First-principles data

According to PBEsol, gamma-Ge3N4 (space group #227) (-2.4% biaxial strain parallel to (110)) has a volume of 9.6 Å³ per atom.
At the PBEsol level, SnGe2SeTe2 (space group #8) (uniaxial [010] strain of +0.75%) shows a volume of 26.5 Å³ per atom.
According to MACE-MPA-0 (machine-learned potential), DyCuNiGe2 (space group I-4m2) (-4.5% uniaxial strain along [100]) has an energy relative to the unstrained cell of 12.97 meV/atom and a uniaxial stress, positive in tension of -5.344 GPa.
According to PBEsol, Co2Cu5Al (space group #166) has a net magnetic moment of 0.38 μB per atom.
According to r2SCAN, Co2Rh4Ni5 (space group #2) has a net magnetic moment of 0.99 μB per atom.
According to HSE06+D3(BJ), WMo2NbSe8 (space group #156) has a density of states within about 0.4 eV of the Fermi level of 0.176 states/eV per atom.
According to optB88-vdW, K3NbSe2Te2 (space group Fmm2) (remark: doubtful: it includes the strain energy of another functional's geometry) has a formation energy of -1.05 eV per atom.
At the r2SCAN level, Ge3Si2C (space group #8) shows a volume of 17.6 Å³ per atom.
According to r2SCAN, InAl5N6 (space group #156) (-3% biaxial strain parallel to (0001)) (remark: doubtful) has an energy relative to the unstrained cell of 29.35 meV/atom.
At the r2SCAN level, Sc6SiTe4S (space group #12) shows a formation energy of -1.39 eV per atom.
According to r2SCAN, HfRh4Ag2Si (space group #123) has a density of states within about 0.2 eV of the Fermi level of 0.519 states/eV per atom, a shear modulus (Hill average) of 50.43 GPa, a Young's modulus (Hill average) of 139.8 GPa, an elastic constant C11 of 269.8 GPa, an elastic constant C12 of 145.3 GPa and an elastic constant C13 of 190.8 GPa.
At the r2SCAN+rVV10 level, Sr2Sc2O5 (space group #12) shows a calculated smallest direct gap of 4.291 eV.
At the r2SCAN level, AlGaS2Te (space group #25) (remark: doubtful) shows a mean electron effective mass of 0.53 electron masses.
Experiment gives unstrained C (diamond, Fd-3m) a band gap of 5.5 eV (300 K). At the r2SCAN level, 3R graphite (C) (uniaxial [11-20] strain of -0.75%) shows a calculated band gap of 0.00 eV.
At the TASK level, Ca4GeTe2S3 (space group #5) (uniaxial [100] strain of -0.8%) shows a calculated band gap of 2.81 eV.
At the mBEEF level, Ba2CuFeO3S (space group #129) (-2.4% biaxial strain parallel to (100)) shows a density of states within about 0.4 eV of the Fermi level of 0.151 states/eV per atom, a spin polarisation near the Fermi level of -30.21 % and a largest spin moment on one atom of 4.013 μB.
In experiments on ZrO2 (phase not stated) at ambient pressure, the density is 5.76 g/cm³. At the PBEsol level, ZrO2 (space group Pnma) (at 3 GPa) shows a lattice constant a of 6.452 Å, a lattice constant b of 3.985 Å, a lattice constant c of 9.556 Å, a density of 3.332 g/cm³, a mean distance to the nearest neighbour of 1.977 Å and a shortest distance from O to its first shell of neighbours of 1.934 Å.
At the PBEsol level, HfTa2C (space group #63) shows a formation energy of -0.31 eV per atom.
According to PET-OMat-S (machine-learned potential), MgHfCo2 (space group Fm-3m) has a longitudinal speed of sound in a polycrystal of 5.018 km/s, a transverse speed of sound in a polycrystal of 2.803 km/s and an elastic Debye temperature of 382.1 K.
According to PET-OMAD-S (machine-learned potential), TaTi3C2Ge2 (space group #25) (uniaxial [001] strain of -1.6%) has a volume of 13.8 Å³ per atom.
According to PET-OMat-S (machine-learned potential), Fe7Ir3PdNi3 (space group P4mm) (remark: without LO-TO splitting) has a highest zone-center phonon frequency of 289 cm⁻¹.
According to vdW-DF, Ca4PtAg (space group C2/c) (+1.6% biaxial strain in the (001) plane) has a density of states within about 0.4 eV of the Fermi level of 0.641 states/eV per atom.
At the HSE06 level, Cu2ZnGeS4 (space group #40) (-1% biaxial strain parallel to (001)) shows a volume of 18.7 Å³ per atom.
At the optB86b-vdW level, alpha-CF4 (at p = 0.5 GPa) (remark: doubtful) shows a hole mass (harmonic mean over directions) of 8.357 m_e.
According to PET-OMat-S (machine-learned potential), In3BP2As2 (space group #35) has a lowest optical phonon at the zone centre (negative if imaginary) of 57.48 cm⁻¹.
According to r2SCAN+D3(BJ), Hf3Se4Te2 (space group C2/m) (at 1.5 GPa) has a lattice constant a of 14.30 Å, a lattice constant b of 3.791 Å, a lattice constant c of 8.975 Å, a density of 7.846 g/cm³, a mean distance to the nearest neighbour of 2.696 Å and a shortest distance from Te to its first shell of neighbours of 2.855 Å.
At the PBEsol level, Ta2NbIr3Al3 (space group #38) shows a calculated band gap of 0.00 eV.
According to PBEsol+SOC, Sr2PtCoSi2 (space group P-4m2) has a density of states within about 0.2 eV of the Fermi level of 0.496 states/eV per atom.
According to r2SCAN, Na3TaSe4 (space group #121) (cell parameters taken from Na3TaS4) has a hole mass (harmonic mean over directions) of 1.758 m_e.
According to PET-OMat-S (machine-learned potential), Pb2SnZn2Se5 (space group #107) has a formation energy of -0.39 eV per atom.
At the PET-OMAD-S (machine-learned potential) level, NaInGa4Se8 (space group #111) shows a lowest optical phonon at the zone centre (negative if imaginary) of -49.35 cm⁻¹.
At the MS-B86bl level, Nb5Mn (space group #123) (+2% strain along [100], no Poisson relaxation) shows a density of states within about 0.2 eV of the Fermi level of 0.983 states/eV per atom.